Crystal & Space group & System & Functional & Remark & Result \\
\hline
K2 Li2 Te4 Ti1 & C222 & - & LDA & - & formation energy from the elements -0.95 eV per atom \\
CaLaPdAu & F-43m & - & WC & - & mean density of states in a window of roughly ±0.2 eV centred on EF 0.624 states/eV per atom; mean Fermi velocity ⟨vF⟩ 5.636 10⁵ m/s \\
K1 La1 O6 Ti2 & C2/m & - & LDA & doubtful: it includes the strain energy of another functional's geometry & formation energy from the elements -3.26 eV per atom \\
Ag1 Al1 Mn1 Te3 & Cm & - & TM & not the ground state & maximum spin magnetic moment on a single atom 4.305 μ_B \\
Ni2 Sc3 Zn1 & P4/mmm & - & TM & - & mean density of states in a window of roughly ±0.2 eV centred on EF 0.653 states/eV per atom \\
Al3 V1 Zr2 & R-3m & +2.4% [0001] uniaxial strain & TM & - & mean density of states in a window of roughly ±0.2 eV centred on EF 0.867 states/eV per atom; near-EF spin polarization -6.93 %; maximum spin magnetic moment on a single atom 0.709 μ_B \\
brownmillerite Sr2In2O5 & Ima2 & -1% [001] uniaxial strain & r²SCAN & - & first-shell In bond distance (max.) 2.265 Å; average Poisson strain 0.289 % \\
HfZrS2Te2 & P-3m1 & - & rVV10 & - & elastic constant C33 44.61 GPa; elastic constant C44 10.90 GPa; ν (Hill average) 0.239 \\